{"formula": "Mg4YCu2", "sg": "R-3m", "case": "(10-11) surface, 12.2 Å film", "xc": "OFR2", "remark": "doubtful", "density of states within about 0.2 eV of the Fermi level [states/eV per atom]": 0.422}
{"formula": "PtPd3", "sg": "P-6m2", "xc": "optB88-vdW", "density of states within about 0.2 eV of the Fermi level [states/eV per atom]": 2.034, "mean Fermi velocity [10⁵ m/s]": 2.557}
{"formula": "CoPt3Se8", "sg": "R-3m", "case": "2D sheet, 2-layer slab", "xc": "r2SCAN+rVV10", "density of states within about 0.2 eV of the Fermi level [states/eV per atom]": 0.410}
{"formula": "Mn2ZnGa", "sg": "Fm-3m", "xc": "PBEsol", "density of states within about 0.2 eV of the Fermi level [states/eV per atom]": 0.625, "mean Fermi velocity [10⁵ m/s]": 3.071, "spin polarisation near the Fermi level [%]": -57.86, "shear modulus (Hill average) [GPa]": 34.79, "Young's modulus (Hill average) [GPa]": 97.07, "elastic constant C11 [GPa]": 155.1}
{"formula": "Pt", "case": "(111) film, about 9 Å thick, with Pd for the outermost Pt", "xc": "LDA", "density of states within about 0.2 eV of the Fermi level [states/eV per atom]": 2.066}
{"formula": "Hf3RhCo2Al3", "case": "(10-10) film, about 12 Å thick (on the ordered crystal's own axes), with Nb for the outermost Hf", "xc": "PBEsol", "density of states within about 0.2 eV of the Fermi level [states/eV per atom]": 0.848}
{"formula": "RhPt2B", "sg": "Pmmn", "xc": "WC", "density of states within about 0.2 eV of the Fermi level [states/eV per atom]": 0.687}
{"formula": "W3MoCr2", "sg": "P4/mmm", "case": "(101) surface, 5.8 Å film", "xc": "HSE06", "density of states within about 0.2 eV of the Fermi level [states/eV per atom]": 0.497, "spin polarisation near the Fermi level [%]": 11.33, "largest spin moment on one atom [μB]": 3.709}
{"formula": "Hf2NbGa", "case": "(110) film, about 7 Å thick, with Al for the outermost Ga", "xc": "v2-sregTM", "density of states within about 0.2 eV of the Fermi level [states/eV per atom]": 1.065}
{"formula": "Ca3Mg2In2", "sg": "Immm", "case": "(001) surface, 10.5 Å thick", "xc": "HSE12s", "density of states within about 0.2 eV of the Fermi level [states/eV per atom]": 0.516}
{"formula": "MnCoSe2", "sg": "P-4m2", "xc": "rVV10+SOC", "remark": "doubtful", "density of states within about 0.2 eV of the Fermi level [states/eV per atom]": 0.994, "largest spin moment on one atom [μB]": 2.615, "largest orbital moment on one atom, in size [μB]": 0.084}
{"formula": "Ba2IrPdIn4", "sg": "Amm2", "case": "(110) surface, 9.8 Å thick", "xc": "rev-vdW-DF2", "density of states within about 0.2 eV of the Fermi level [states/eV per atom]": 0.614}